Computed values

Compound & Space group & System & Functional & Remark & Result \\
\hline
Mo1 Nb1 Si6 Ti1 & P2, no. 3 & (001) in-plane biaxial strain of +1.2% & PET-OMAD-S (machine-learned potential) & - & E(ε) − E(0) 4.669 meV per atom; ⟨σ∥⟩ (tension positive) 4.436 GPa \\
O4 Ti1 Zr1 & Cmmm, no. 65 & +2.25% strain along [010], no Poisson relaxation & PET-OMAD-S (machine-learned potential) & - & E(ε) − E(0) 7.175 meV per atom; σ_uniaxial (tensile > 0) 8.630 GPa \\
Ti2W5 & Fmmm & +2% uniaxial strain along [100] & EAM (force field) & - & E(ε) − E(0) 5.644 meV per atom; σ_uniaxial (tensile > 0) 5.472 GPa \\
Al1 In1 Pt1 & F4̄3m, no. 216 & (001) in-plane biaxial strain of +2.4% & PET-OMat-S (machine-learned potential) & - & E(ε) − E(0) 8.213 meV per atom; ⟨σ∥⟩ (tension positive) 2.841 GPa \\
BaSrZr2O6 & Pmm2 & +1.5% uniaxial strain along [001] & rigid-ion Morse (force field) & doubtful & E(ε) − E(0) 3.443 meV per atom; σ_uniaxial (tensile > 0) 4.909 GPa \\
rhombohedral BaTiO₃ & R3m, no. 160 & uniaxial strain ε = +1.6% along [0001] & DFT (PBEsol) & - & E(ε) − E(0) 2.123 meV per atom; σ_uniaxial (tensile > 0) 3.524 GPa \\
cubic CsO₄Cl & F4̄3m, no. 216 & (001) in-plane biaxial strain of +1.6% & PET-MAD-S 1.6 (machine-learned potential) & - & E(ε) − E(0) 1.178 meV per atom; ⟨σ∥⟩ (tension positive) 0.546 GPa \\
CoCuSi2 & Pmc21 & -1% biaxial strain in the (001) plane & MACE-MPA-0 (machine-learned potential) & - & E(ε) − E(0) 1.444 meV per atom; ⟨σ∥⟩ (tension positive) -1.921 GPa \\
Co1 Mn1 Sn2 & Fm3̄m, no. 225 & (111) in-plane biaxial strain of -2.4% & DFT (PBEsol) & not the ground state; doubtful & E(ε) − E(0) -8.610 meV per atom \\
Pb1 Se1 & - & 2D form, biaxial in-plane strain ε = -2% & GFN1-xTB (tight binding) & - & E(ε) − E(0) 10.57 meV per atom; average in-plane stress (tensile positive) -2.072 N/m \\
Cd1 Mg1 Se4 Zn2 & Pm, no. 6 & (001) in-plane biaxial strain of +0.8% & DFT (PBE) & - & E(ε) − E(0) 0.736 meV per atom; ⟨σ∥⟩ (tension positive) 0.653 GPa \\
Ga1 Li1 O8 W2 & P2/c, no. 13 & strained +3% in shear between [001] and [010] & SevenNet-0 (machine-learned potential) & - & E(ε) − E(0) 2.031 meV per atom; shear stress 1.921 GPa \\